Calculations on ThRhPd₂ (P4/mmm) (non-spin-polarized) with r²SCAN+rVV10 yield a ρ of 12.77 g/cm3, a cohesion energy of 6.14 eV atom⁻¹ and a Fermi-level density of states of 0.37 per eV per atom.

Calculations on NaLiGa₂Te₄ (I4̄) with r²SCAN+rVV10 yield a ρ of 4.46 g/cm3, an energy relative to competing phases of 31 meV per atom and a cohesion energy of 3.04 eV atom⁻¹.

When IrTe3 (phase not stated) is measured, the density is 9.5 g/cm³ (298 K). Calculations on IrTe₃ (Pca2₁) with r²SCAN+rVV10 yield a ρ of 9.45 g/cm3, an energy relative to competing phases of 16 meV per atom, a cohesion energy of 4.05 eV atom⁻¹ and a Fermi-level density of states of 0.15 per eV per atom.

Calculations on K6Hf2TiTe6Cl3 (P-31m) with r²SCAN+rVV10 yield a ρ of 4.59 g/cm3, an energy relative to competing phases of 18 meV per atom and a cohesion energy of 3.85 eV atom⁻¹.

With DFT (r2SCAN), we obtain for Cd₂Zn₃In₂Ga₃As₅S₅ (Pmm2) a ρ of 4.96 g/cm3 and a cohesion energy of 3.07 eV atom⁻¹.

With DFT (r2SCAN), we obtain for Li₂AlNbO₄ (P6₃/mmc) a ρ of 4.63 g/cm3 and a cohesion energy of 5.82 eV atom⁻¹.

Calculations on BaAs2O6 (C2) with r²SCAN+rVV10 yield a ρ of 4.86 g/cm3, an energy relative to competing phases of 114 meV per atom and a cohesion energy of 4.69 eV atom⁻¹.

Calculations on WBSe₃ (P3m1) with r²SCAN+rVV10 yield a ρ of 7.57 g/cm3, an energy relative to competing phases of 17 meV per atom and a cohesion energy of 5.01 eV atom⁻¹.

Calculations on Cs₂SnSbF (R3m) with r²SCAN+rVV10 yield a ρ of 4.99 g/cm3, an energy relative to competing phases of 13 meV per atom and a cohesion energy of 3.15 eV atom⁻¹.

Calculations on Dy₃YO₆ (Ia3̄) with hybrid DFT (HSE06) yield a ρ of 7.52 g/cm3 and an energy relative to competing phases of 0 meV per atom.

With DFT (r2SCAN), we obtain for Li2Cu5Zn5 (P3m1) a ρ of 7.23 g/cm3, an energy relative to competing phases of 25 meV per atom, a cohesion energy of 2.61 eV atom⁻¹ and a Fermi-level density of states of 0.28 per eV per atom.

Calculations on TiO(NO3)2 (P21/m) with r²SCAN+rVV10 yield a ρ of 2.60 g/cm3, an energy relative to competing phases of 20 meV per atom and a cohesion energy of 4.62 eV atom⁻¹.

With HSEsol, we obtain for LiDy2NbO6 (R3) a ρ of 6.96 g/cm3 and an energy relative to competing phases of 73 meV per atom.

With DFT (r2SCAN), we obtain for GaAl₂N₃ (Pnnm) a ρ of 4.22 g/cm3, an energy relative to competing phases of 31 meV per atom and a cohesion energy of 5.34 eV atom⁻¹.

Calculations on Ca₂InTeO₆ (P2₁/c) with DFT (r2SCAN) yield a ρ of 5.36 g/cm3, a cohesion energy of 4.75 eV atom⁻¹ and a Fermi-level density of states of 0.19 per eV per atom.

With r²SCAN+U, we obtain for MnFe₂TiO₆ (Pna2₁) a ρ of 4.57 g/cm3 and an energy relative to competing phases of 56 meV per atom.